Crystal & Symmetry & System & Functional & Result \\
\hline
sodium manganese trichloride & R$\bar{3}$, rhombohedral & -1.5% biaxial strain in the (11-20) plane & GGA-PBEsol & largest local magnetic moment (spin contribution) 4.436 μB; E$_{strain}$ 1.429 meV per atom; average in-plane normal stress (+ tensile, − compressive) -0.671 GPa \\
GdCuOSe & P4/nmm & - & AM05+U & largest local magnetic moment (spin contribution) 6.864 μB \\
rhombohedral CrAuS₂ & R3̄m, No. 166 & (101̄0)-plane biaxial strain: +2% & mBEEF & largest local magnetic moment (spin contribution) 3.082 μB \\
Li3CeBi2 & P-3m1 & -0.75% biaxial strain in the (10-10) plane & WC & largest local magnetic moment (spin contribution) 0.942 μB \\